Calculated properties

| Crystal | Case | Method | Remark | Result |
|---|---|---|---|---|
| a-Al2O3 (7.2 OH/nm²) | reaction C6H6O3P* + H* → C6H6 + HO3P* at a full inhibitor layer of phenylphosphonic acid (bound by PhPO3H2 + OH* → PC6H6O3* + H2O; 3.6 per nm²), slab cell with a surface area of 1.11 nm² | transition-state theory on rev-vdW-DF2//r2SCAN+rVV10 | r2SCAN+rVV10 missed its lab check on layers' densities and losses; a higher saddle may lie on the way; one patch of a glass that a learned potential made; the slab has a lower form | activation energy of the forward reaction from the local Arrhenius slope at 250 °C 2.48 eV; common logarithm of the forward-reaction rate coefficient in s⁻¹ at 250 °C -10.7; log10 of the reverse rate constant in s⁻¹ at 250 °C -14.9 |
| a-HfO2 (6.7 OH/nm²) | reaction C3H9OSi* + H* → C3H10OSi at a full inhibitor layer of chlorotrimethylsilane (bound by SiMe3Cl + H* → SiC3H9* + HCl; 2.5 per nm²), slab cell with a surface area of 1.19 nm² | transition-state theory on r2SCAN+rVV10 | this method missed its lab check on layers' densities and losses; one patch of a glass that a learned potential made | activation energy of the forward reaction from the local Arrhenius slope at 250 °C 0.71 eV; base-10 logarithm of the forward frequency factor in s⁻¹ at 250 °C 12.4; common logarithm of the forward-reaction rate coefficient in s⁻¹ at 250 °C 5.6; Arrhenius desorption energy E_des of the gaseous product, T = 250 °C 1.41 eV; log10 of the prefactor of desorption of the gaseous product in s⁻¹ at 250 °C 18.4; 250 °C desorption rate constant of the gaseous product, as log10(k/s⁻¹) 4.9 |